Relaxed structures from a DFT study of a Si dangling bond (backed by two Si and one O) near the interface of Al2O3 on Si(001)

They can include metastable forms and reference structures, such as a clean host or a free molecule. Learned potentials proposed many of the starting structures, and made any amorphous part.

A reaction's end (Al54FH4O93Si104, net moment 1 μB), relaxed in r2SCAN:
256
Lattice="10.8885 0 0 0 10.8885 0 0.0498 0.3116 31.9149" pbc="T T T"
O 1.447 4.273 0.145
O 3.989 6.997 0.185
Si 8.349 2.546 0.534
Si 6.026 10.389 0.464
Si 10.723 0.443 0.616
Si 0.213 5.295 0.58
Si 5.11 5.873 0.576
Si 2.567 3.199 0.714
Si 2.917 8.112 0.724
Si 7.75 8.718 0.656
Si 6.851 1.304 1.835
Si 9.525 9.682 1.848
Si 1.427 1.542 1.944
Si 9.524 4.136 1.876
Si 1.348 6.881 1.939
Si 6.794 6.953 1.863
Si 4.236 9.645 1.881
Si 4.109 4.306 2.034
Si 2.829 0.127 3.199
Si 5.513 2.793 3.171
Si 8.185 5.563 3.18
Si 0.008 8.303 3.209
Si 8.213 0.105 3.322
Si 10.885 2.838 3.312
Si 5.479 8.271 3.324
Si 2.707 5.598 3.383
Si 4.137 1.492 4.593
Si 6.844 4.185 4.556
Si 9.533 6.934 4.576
Si 1.413 9.661 4.551
Si 9.557 1.475 4.669
Si 1.36 4.195 4.675
Si 4.1 6.949 4.682
Si 6.852 9.618 4.666
Si 0.059 0.106 5.966
Si 5.478 0.127 5.986
Si 2.755 2.824 5.982
Si 8.187 2.861 5.984
Si 5.482 5.54 5.957
Si 10.892 5.589 5.987
Si 2.734 8.321 5.99
Si 8.205 8.261 6.008
Si 1.397 1.463 7.346
Si 6.837 1.491 7.347
Si 4.116 4.199 7.319
Si 9.545 4.217 7.348
Si 1.384 6.944 7.342
Si 6.83 6.896 7.344
Si 9.584 9.642 7.327
Si 4.104 9.659 7.348
Si 2.743 0.11 8.726
Si 8.22 0.119 8.693
Si 0.021 2.835 8.699
Si 5.465 2.858 8.7
Si 2.763 5.566 8.686
Si 8.193 5.563 8.727
Si 0.034 8.302 8.713
Si 5.468 8.277 8.7
Si 4.11 1.486 10.039
Si 1.391 4.206 10.033
Si 6.855 9.64 10.041
Si 9.556 1.477 10.089
Si 6.833 4.198 10.073
Si 4.12 6.91 10.071
Si 9.553 6.955 10.055
Si 1.379 9.644 10.098
Si 5.508 0.15 11.376
Si 2.732 2.825 11.399
Si 0.03 5.585 11.382
Si 2.747 8.263 11.436
Si 10.901 0.112 11.486
Si 8.162 2.828 11.455
Si 5.517 5.581 11.457
Si 8.198 8.295 11.451
Si 4.148 4.145 12.708
Si 9.527 4.263 12.716
Si 4.169 9.66 12.681
Si 1.388 1.493 12.811
Si 6.813 1.454 12.846
Si 1.366 6.903 12.791
Si 6.888 6.937 12.859
Si 9.503 9.659 12.861
Si 2.803 5.489 14.034
Si 10.825 2.911 14.078
Si 5.516 8.4 14.124
Si 2.84 10.968 14.076
Si 5.431 2.831 14.193
Si 8.258 5.542 14.244
Si 10.862 8.248 14.18
Si 8.13 11.008 14.299
Si 4.14 6.942 15.266
Si 1.428 4.152 15.382
Si 1.415 9.655 15.372
Si 9.477 1.629 15.535
Si 6.816 4.164 15.546
Si 4.079 1.442 15.579
Si 9.582 6.917 15.687
Si 6.744 9.664 15.741
Si 0.426 0.565 16.448
Si 2.136 2.245 16.611
Si 2.66 8.122 16.629
Si 5.671 5.873 16.662
Si 0.504 5.78 16.773
Si 5.566 0.416 17.142
Si 7.937 2.702 17.078
O 1.558 6.998 17.139
Si 7.962 8.075 17.052
O 6.847 6.87 17.273
O 6.94 1.368 17.532
H 4.884 5.324 17.78
O 3.593 8.704 17.791
H 0.085 0.25 17.858
O 0.414 5.016 18.204
O 2.204 2.326 18.262
O 8.519 8.73 18.403
O 8.292 3.349 18.483
O 5.152 0.365 18.761
Al 1.605 0.836 19.333
Al 1.03 3.619 19.277
O 1.51 10.013 19.258
Al 7.002 0.863 19.465
O 5.46 7.62 19.548
Al 3.754 8.245 19.457
O 8.763 0.596 19.621
O 2.472 4.66 19.609
O 0.315 2.034 19.657
O 5.374 4.716 19.82
Al 1.158 6.038 19.794
O 7.917 5.608 19.874
Al 6.248 6.15 20.032
O 2.257 7.461 19.987
Al 8.639 9.61 19.959
O 10.696 7.2 20.111
Al 7.654 3.77 20.183
O 6.577 2.307 20.317
O 6.894 10.121 20.303
Al 0.867 8.78 20.364
Al 4.406 11.061 20.466
O 2.862 1.017 20.564
Al 9.826 1.579 20.646
Al 3.88 4.423 20.596
O 0.231 4.673 20.568
Al 9.132 6.608 20.741
O 4.287 9.359 20.724
O 10.186 9.634 20.785
Al 6.039 8.658 21.006
O 8.102 8.096 21.109
O 9.073 3.107 21.18
O 4.119 3.013 21.612
O 6.078 6.678 21.755
O 5.254 0.716 21.916
O 10.661 0.933 22.032
O 6.932 4.07 22.047
O 3.406 5.49 22.022
Al 2.775 1.927 22.093
Al 5.839 2.505 22.079
O 1.379 9.216 22.109
Al 10.481 4.401 22.18
O 9.097 5.651 22.254
O 1.512 3.167 22.361
Al 10.624 10.037 22.515
Al 4.649 6.48 22.753
O 6.252 9.141 22.765
O 7.358 1.685 22.915
Al 8.21 8.457 22.931
Al 6.689 10.936 22.915
Al 8.333 3.118 22.997
Al 2.189 4.652 23.03
O 0.736 5.615 23.05
Al 7.235 5.563 23.12
O 8.415 10.258 23.14
O 3.984 7.977 23.249
O 10.003 8.296 23.184
O 2.159 0.932 23.38
Al 2.433 8.787 23.416
O 10.074 3.142 23.473
Al 0.415 1.762 23.581
O 5.261 2.744 23.933
O 5.5 5.563 23.954
Al 10.915 6.99 23.956
O 7.65 7.125 23.958
O 10.741 10.845 24.233
O 7.943 4.334 24.332
Al 4.974 9.201 24.28
O 2.993 4.13 24.482
O 5.759 10.844 24.504
O 1.484 7.835 24.573
Al 4.767 4.219 24.723
O 3.231 9.805 24.67
Al 9.109 10.561 24.789
Al 5.087 1.444 25.083
Al 2.16 0.431 25.158
O 10.264 6.111 25.336
O 1.052 2.055 25.352
O 8.393 9.126 25.534
Al 8.869 5.046 25.62
Al 7.353 7.677 25.646
O 5.655 8.266 25.633
O 3.47 1.574 25.716
Al 2.356 3.11 25.931
O 8.491 0.73 26.045
Al 1.962 8.422 26.227
O 1.442 10.157 26.436
O 5.905 2.147 26.49
O 4.567 4.454 26.483
O 7.761 6.122 26.479
O 1.874 4.875 26.64
O 9.887 4.211 26.832
O 3.449 7.471 26.788
Al 0.286 5.706 26.903
Al 7.357 1.46 27.117
Al 3.423 5.739 27.075
O 0.738 7.472 27.135
Al 8.144 9.815 27.219
Al 5.178 8.161 27.432
O 7.237 8.325 27.587
Al 4.8 2.951 27.683
O 9.821 9.747 27.676
O 2.903 2.963 27.806
Al 0.489 10.719 27.919
Al 9.685 2.949 28.019
O 7.044 10.941 28.101
O 7.958 2.693 28.173
Al 7.632 6.661 28.207
O 5.69 6.636 28.331
Al 10.583 8.26 28.331
O 10.561 1.461 28.402
O 4.7 9.479 28.406
O 1.975 0.368 28.735
O 0.502 5.294 28.685
O 9.413 7.04 28.688
O 4.656 1.48 28.783
Al 1.936 4.271 28.789
O 3.334 5.389 28.862
O 5.648 3.894 28.95
Al 5.516 10.82 29.085
Al 2.944 1.676 29.236
O 0.717 9.302 29.231
O 8.004 5.274 29.307
Al 5.013 5.474 29.445
Al 7.313 3.69 29.53
Al 9.838 5.465 29.642
O 9.916 3.546 29.698
O 1.67 2.872 29.899
Al 0.048 2.116 30.105
Al 1.778 10.285 30.251
F 3.094 0.685 30.791
O 5.881 10.869 30.797
O 0.485 0.524 30.998
O 5.549 5.55 31.073
O 7.522 3.182 31.158
O 10.349 6.082 31.197
H 8.206 8.626 31.193
O 2.23 9.145 31.441
H 3.465 2.986 31.535
O 9.751 1.957 31.907

A reaction's end (Al54FH4O93Si104, net moment 1 μB), relaxed in r2SCAN:
256
Lattice="10.8885 0 0 0 10.8885 0 0.0498 0.3116 31.9149" pbc="T T T"
O 1.315 4.044 0.181
O 3.981 6.954 0.169
Si 8.314 2.515 0.511
Si 5.148 5.85 0.51
Si 5.941 10.368 0.454
Si 0.185 5.198 0.577
Si 7.684 8.701 0.636
Si 10.681 0.427 0.708
Si 2.499 3.023 0.752
Si 2.964 8.085 0.76
Si 6.817 1.267 1.816
Si 9.464 4.106 1.882
Si 4.098 4.236 1.919
Si 1.335 6.831 1.885
Si 6.758 6.938 1.879
Si 9.466 9.636 1.853
Si 4.228 9.611 1.958
Si 1.337 1.502 2.089
Si 5.473 2.758 3.144
Si 8.142 5.538 3.188
Si 10.87 8.244 3.181
Si 2.782 0.072 3.257
Si 8.168 0.073 3.323
Si 2.711 5.539 3.314
Si 10.798 2.829 3.373
Si 5.473 8.235 3.372
Si 6.796 4.148 4.55
Si 4.113 1.466 4.599
Si 9.509 6.897 4.575
Si 1.364 9.595 4.567
Si 9.489 1.441 4.699
Si 1.343 4.185 4.66
Si 4.063 6.892 4.671
Si 6.833 9.597 4.696
Si 0.019 0.068 5.968
Si 5.45 0.104 6
Si 2.726 2.804 5.976
Si 8.13 2.833 6
Si 5.448 5.502 5.958
Si 10.876 5.565 5.987
Si 8.193 8.231 6.015
Si 2.701 8.264 5.992
Si 1.366 1.436 7.336
Si 4.082 4.171 7.327
Si 9.517 4.189 7.339
Si 6.803 6.866 7.338
Si 4.07 9.623 7.342
Si 9.556 9.615 7.344
Si 6.795 1.468 7.372
Si 1.353 6.913 7.359
Si 8.191 0.096 8.703
Si 5.429 2.837 8.716
Si 10.881 2.808 8.694
Si 2.736 5.537 8.696
Si 8.17 5.538 8.722
Si 5.443 8.251 8.695
Si 10.899 8.278 8.725
Si 2.714 10.972 8.718
Si 4.075 1.46 10.043
Si 1.36 4.179 10.035
Si 6.824 9.617 10.043
Si 9.53 1.457 10.091
Si 6.808 4.18 10.074
Si 4.096 6.889 10.073
Si 9.524 6.932 10.058
Si 1.354 9.626 10.102
Si 5.481 0.13 11.378
Si 2.704 2.803 11.402
Si 10.894 5.565 11.383
Si 2.728 8.248 11.437
Si 8.139 2.81 11.456
Si 5.497 5.564 11.46
Si 8.173 8.276 11.453
Si 10.879 10.984 11.489
Si 4.127 4.126 12.706
Si 9.502 4.246 12.717
Si 4.144 9.646 12.687
Si 6.788 1.437 12.846
Si 1.364 1.477 12.817
Si 1.344 6.888 12.787
Si 6.865 6.923 12.863
Si 9.478 9.644 12.86
Si 2.787 5.476 14.029
Si 10.804 2.897 14.078
Si 5.498 8.391 14.128
Si 2.82 10.957 14.083
Si 5.41 2.816 14.196
Si 8.237 5.528 14.245
Si 10.844 8.239 14.177
Si 8.109 10.994 14.301
Si 4.123 6.93 15.264
Si 1.412 4.14 15.374
Si 1.391 9.649 15.374
Si 9.458 1.616 15.535
Si 6.798 4.15 15.548
Si 4.06 1.431 15.588
Si 9.564 6.909 15.68
Si 6.724 9.656 15.748
Si 0.404 0.556 16.461
Si 2.116 2.24 16.62
Si 2.648 8.12 16.623
Si 5.656 5.862 16.66
Si 0.493 5.778 16.758
Si 7.928 2.695 17.082
O 1.545 6.996 17.133
Si 7.95 8.066 17.052
Si 5.553 0.413 17.16
O 6.842 6.852 17.267
O 6.929 1.364 17.541
H 4.864 5.317 17.776
O 3.587 8.713 17.774
H 0.049 0.241 17.867
O 0.408 5.013 18.184
O 2.198 2.338 18.267
O 8.517 8.729 18.393
O 8.303 3.352 18.476
O 5.141 0.368 18.778
Al 1.618 0.865 19.345
Al 1 3.645 19.297
O 1.529 10.045 19.25
Al 3.768 8.259 19.442
Al 7.002 0.862 19.48
O 5.475 7.645 19.512
O 8.763 0.601 19.624
O 2.449 4.677 19.621
O 0.316 2.045 19.677
O 5.37 4.745 19.805
Al 1.154 6.072 19.768
O 7.929 5.613 19.874
Al 6.261 6.171 20.007
O 2.263 7.486 19.967
Al 8.647 9.602 19.956
O 10.703 7.243 20.087
Al 7.684 3.777 20.184
O 6.59 2.325 20.309
O 6.904 10.114 20.298
Al 0.88 8.811 20.353
O 0.167 4.741 20.533
Al 4.395 11.065 20.488
O 2.862 1.041 20.589
Al 3.882 4.45 20.585
Al 9.829 1.565 20.662
Al 9.166 6.593 20.743
O 4.289 9.358 20.73
O 10.199 9.664 20.777
Al 6.046 8.657 21.005
O 8.135 8.096 21.107
O 9.097 3.106 21.186
O 4.134 3.045 21.617
O 6.077 6.735 21.719
O 5.282 0.723 21.907
O 6.954 4.079 22.045
O 3.423 5.552 21.986
O 10.653 0.933 22.063
Al 2.744 2.007 22.084
Al 5.859 2.509 22.067
O 1.392 9.254 22.101
O 1.495 3.272 22.227
Al 10.53 4.389 22.177
O 9.114 5.641 22.263
Al 10.62 10.033 22.519
Al 4.672 6.518 22.737
O 6.268 9.153 22.766
O 7.396 1.684 22.892
Al 8.216 8.459 22.927
Al 6.705 10.945 22.918
Al 8.36 3.124 22.994
Al 2.202 4.708 22.974
Al 7.28 5.558 23.128
O 0.745 5.65 23.053
O 10.013 8.305 23.178
O 8.433 10.26 23.151
O 3.989 7.996 23.28
O 2.144 1.036 23.399
Al 2.438 8.819 23.41
O 10.103 3.141 23.487
Al 0.376 1.728 23.635
O 5.319 2.716 23.922
O 5.523 5.563 23.906
Al 10.913 7.004 23.982
O 7.666 7.124 23.954
O 3.036 4.05 24.341
O 7.974 4.328 24.344
Al 4.989 9.214 24.296
O 10.753 10.845 24.268
O 5.77 10.857 24.512
Al 4.786 4.202 24.639
O 1.462 7.906 24.568
O 3.223 9.863 24.656
Al 9.113 10.547 24.805
Al 5.103 1.455 25.101
Al 2.183 0.489 25.178
O 1.049 2.071 25.39
O 10.249 6.143 25.368
O 8.418 9.11 25.535
O 5.705 8.282 25.629
Al 8.887 5.043 25.651
Al 7.383 7.663 25.652
O 3.484 1.628 25.753
Al 2.331 3.217 25.872
O 8.47 0.696 26.079
Al 1.996 8.466 26.208
O 1.854 4.983 26.311
O 4.541 4.457 26.379
O 5.92 2.157 26.513
O 7.74 6.097 26.481
O 1.511 10.22 26.525
O 3.49 7.526 26.635
O 9.92 4.213 26.87
Al 0.345 5.689 26.914
Al 3.361 5.782 26.862
O 0.795 7.489 27.129
Al 7.362 1.47 27.157
Al 8.133 9.83 27.213
Al 5.188 8.13 27.419
Al 4.783 3.024 27.627
O 7.284 8.32 27.597
O 9.836 9.756 27.634
O 2.864 3.114 27.781
Al 0.497 10.697 27.972
Al 9.74 2.937 28.055
O 7.025 10.951 28.142
O 8.002 2.687 28.203
Al 7.61 6.629 28.218
Al 10.543 8.227 28.24
O 4.684 9.486 28.33
O 5.724 6.648 28.368
O 10.622 1.423 28.459
O 3.321 5.643 28.584
O 9.457 6.961 28.609
O 0.637 5.247 28.704
O 4.554 1.495 28.752
O 5.626 3.935 28.899
Al 2.832 1.763 28.96
O 2.045 11.142 28.987
Al 5.445 10.828 29.055
Al 2.148 4.423 29.203
O 8.061 5.245 29.298
O 0.579 9.23 29.285
Al 7.273 3.72 29.514
Al 4.882 5.489 29.46
Al 9.898 5.425 29.604
O 9.978 3.529 29.725
O 1.687 2.767 29.917
Al 0.06 2.101 30.181
Al 1.57 10.121 30.332
F 3.438 4.47 30.513
O 5.647 10.877 30.809
O 5.723 5.694 30.995
O 0.532 0.494 31.116
O 7.503 3.141 31.123
O 10.398 6.038 31.17
H 8.153 8.593 31.181
O 2.45 9.299 31.483
H 3.27 2.417 31.75
O 9.741 1.924 31.906

A reaction's end (Al54FH4O93Si104, net moment 1 μB), relaxed in r2SCAN:
256
Lattice="10.8885 0 0 0 10.8885 0 0.0498 0.3116 31.9149" pbc="T T T"
O 1.289 4.242 0.084
O 3.983 7.068 0.101
Si 5.071 5.908 0.523
Si 5.983 10.385 0.489
Si 8.324 2.557 0.554
Si 0.124 5.338 0.556
Si 10.646 0.433 0.682
Si 2.419 3.174 0.682
Si 3.006 8.235 0.721
Si 7.702 8.719 0.656
Si 1.335 6.961 1.82
Si 6.826 1.299 1.85
Si 9.477 4.168 1.887
Si 4.044 4.294 1.914
Si 6.745 6.956 1.865
Si 9.457 9.676 1.88
Si 1.358 1.536 1.981
Si 4.274 9.668 1.998
Si 5.457 2.819 3.129
Si 2.795 0.143 3.23
Si 8.132 5.577 3.19
Si 10.884 8.31 3.186
Si 10.826 2.853 3.328
Si 2.676 5.629 3.282
Si 8.181 0.12 3.353
Si 5.495 8.265 3.386
Si 6.786 4.193 4.549
Si 4.11 1.526 4.593
Si 1.341 4.239 4.631
Si 9.513 6.946 4.566
Si 1.377 9.668 4.559
Si 9.514 1.495 4.698
Si 4.055 6.941 4.667
Si 6.843 9.635 4.711
Si 0.032 0.123 5.971
Si 5.449 0.152 5.989
Si 2.727 2.867 5.961
Si 8.135 2.879 5.988
Si 5.44 5.551 5.953
Si 10.873 5.603 5.971
Si 2.706 8.323 5.982
Si 8.207 8.274 6.019
Si 1.378 1.492 7.336
Si 4.087 4.215 7.328
Si 9.519 4.234 7.337
Si 6.807 6.909 7.337
Si 1.358 6.956 7.344
Si 4.076 9.671 7.342
Si 9.571 9.66 7.345
Si 6.804 1.508 7.364
Si 2.723 0.132 8.711
Si 8.2 0.136 8.694
Si 5.437 2.876 8.704
Si 10.886 2.854 8.686
Si 2.739 5.583 8.685
Si 8.174 5.58 8.714
Si 0.021 8.317 8.716
Si 5.449 8.296 8.687
Si 4.087 1.5 10.043
Si 1.368 4.221 10.034
Si 6.834 9.655 10.042
Si 9.54 1.495 10.089
Si 6.817 4.217 10.071
Si 4.104 6.929 10.069
Si 9.534 6.971 10.054
Si 1.366 9.665 10.097
Si 5.493 0.168 11.37
Si 2.713 2.839 11.389
Si 8.149 2.846 11.444
Si 5.508 5.602 11.445
Si 10.902 5.606 11.375
Si 2.734 8.283 11.425
Si 8.182 8.311 11.443
Si 10.89 0.13 11.479
Si 4.135 4.165 12.696
Si 9.513 4.28 12.715
Si 4.157 9.675 12.678
Si 1.379 1.509 12.815
Si 6.807 1.47 12.843
Si 1.354 6.923 12.788
Si 6.878 6.955 12.86
Si 9.496 9.669 12.858
Si 2.799 5.51 14.012
Si 10.821 2.933 14.063
Si 5.506 8.413 14.109
Si 2.831 10.979 14.067
Si 5.426 2.851 14.17
Si 8.249 5.561 14.237
Si 10.855 8.266 14.177
Si 8.129 11.025 14.285
Si 4.127 6.962 15.265
Si 1.423 4.181 15.371
Si 1.413 9.665 15.381
Si 9.482 1.648 15.528
Si 6.802 4.184 15.543
Si 4.084 1.457 15.564
Si 9.579 6.928 15.697
Si 6.747 9.669 15.728
Si 0.442 0.599 16.43
Si 2.148 2.274 16.576
Si 2.657 8.13 16.625
Si 5.663 5.894 16.653
Si 0.506 5.795 16.769
Si 7.941 2.724 17.044
Si 7.955 8.086 17.04
Si 5.581 0.421 17.104
O 1.559 7.01 17.181
O 6.833 6.887 17.306
O 6.957 1.375 17.517
H 4.861 5.358 17.769
O 3.597 8.714 17.791
H 0.131 0.315 17.86
O 2.21 2.35 18.239
O 0.431 5.025 18.215
O 8.508 8.744 18.404
O 8.279 3.349 18.472
O 5.189 0.367 18.744
Al 1.628 0.852 19.29
Al 1.087 3.625 19.25
O 1.527 10.027 19.274
Al 7.031 0.886 19.412
Al 3.753 8.273 19.452
O 8.794 0.613 19.603
O 2.533 4.675 19.573
O 5.456 7.63 19.586
O 0.358 2.054 19.684
Al 1.189 6.05 19.743
O 5.459 4.7 19.822
O 7.948 5.624 19.853
Al 8.662 9.639 19.935
Al 6.285 6.171 20.011
O 2.274 7.474 20.004
Al 7.634 3.786 20.143
O 10.716 7.208 20.085
O 6.594 2.295 20.321
Al 0.883 8.782 20.349
O 6.921 10.168 20.328
Al 4.448 0.201 20.43
O 2.905 1.048 20.517
Al 9.844 1.607 20.628
Al 3.935 4.431 20.562
O 0.325 4.679 20.588
Al 9.146 6.64 20.696
O 4.3 9.393 20.715
O 10.197 9.634 20.797
Al 6.045 8.705 20.98
O 8.109 8.116 21.087
O 9.086 3.142 21.156
O 4.159 3.04 21.619
O 6.129 6.637 21.768
O 5.242 0.733 21.934
O 10.637 0.938 22.042
O 3.435 5.5 21.993
Al 2.846 1.91 22.064
Al 5.871 2.504 22.066
O 6.95 4.065 22.053
Al 10.462 4.448 22.146
O 1.409 9.218 22.105
O 9.109 5.698 22.226
O 1.558 3.115 22.387
Al 10.676 10.042 22.509
Al 4.679 6.473 22.741
O 6.249 9.142 22.745
O 7.39 1.675 22.908
Al 8.242 8.452 22.886
Al 6.697 10.935 22.909
Al 8.352 3.124 22.966
Al 2.201 4.652 22.972
O 0.747 5.612 23.06
Al 7.252 5.583 23.093
O 10.03 8.31 23.174
O 8.387 10.225 23.247
O 2.211 0.893 23.337
O 4.012 7.969 23.26
O 10.098 3.176 23.441
Al 2.459 8.78 23.405
Al 0.461 1.817 23.507
O 5.312 2.739 23.96
O 5.517 5.577 23.975
Al 0.051 7.003 23.95
O 7.69 7.153 23.951
O 10.795 10.82 24.241
O 7.986 4.357 24.305
Al 5.016 9.182 24.275
O 3.016 4.15 24.432
O 5.767 10.833 24.504
O 1.498 7.854 24.573
Al 4.78 4.215 24.701
O 3.236 9.76 24.73
Al 9.179 10.488 24.83
Al 2.181 0.453 25.092
Al 5.107 1.431 25.086
O 1.072 2.068 25.298
O 10.288 6.176 25.363
Al 8.909 5.073 25.587
Al 7.44 7.686 25.638
O 5.752 8.291 25.637
O 3.481 1.588 25.701
O 8.598 9.051 25.693
Al 2.351 3.168 25.859
O 8.601 0.617 26.172
Al 2.051 8.456 26.192
O 7.752 6.103 26.437
O 1.483 10.238 26.447
O 4.523 4.346 26.479
O 5.917 2.03 26.551
O 1.878 4.913 26.578
O 3.513 7.438 26.743
O 9.915 4.245 26.813
Al 0.309 5.766 26.929
Al 3.43 5.709 27.058
Al 7.397 1.38 27.155
O 0.854 7.535 27.186
Al 5.22 8.115 27.4
Al 8.271 9.768 27.353
O 2.777 2.893 27.749
Al 4.77 2.869 27.675
O 7.295 8.304 27.674
Al 0.462 10.885 27.752
O 9.981 9.75 27.947
Al 9.73 2.995 27.989
O 8.019 2.66 28.142
Al 7.652 6.607 28.158
O 7.094 10.902 28.202
O 10.679 1.551 28.341
O 5.697 6.556 28.252
O 4.709 9.443 28.335
O 9.49 6.89 28.487
Al 10.68 8.155 28.468
O 0.549 5.228 28.705
O 4.486 1.361 28.771
O 3.365 5.29 28.841
O 5.67 3.798 28.924
Al 1.955 4.208 28.861
Al 2.761 1.558 28.987
O 1.838 10.964 28.958
Al 5.493 10.748 29.101
O 8 5.252 29.293
Al 5.051 5.41 29.408
Al 7.358 3.654 29.478
Al 9.844 5.438 29.618
O 9.901 3.524 29.698
O 1.699 2.723 29.925
O 0.575 8.604 29.886
Al 10.889 2.102 30.194
Al 1.405 9.964 30.389
O 5.748 10.826 30.82
O 0.387 0.454 31.035
O 5.567 5.592 31.025
O 7.461 3.127 31.133
O 10.221 6.076 31.178
H 8.175 8.642 31.191
H 5.936 2.817 31.407
O 2.61 9.621 31.52
F 5.007 2.612 31.557
O 9.736 1.981 31.878
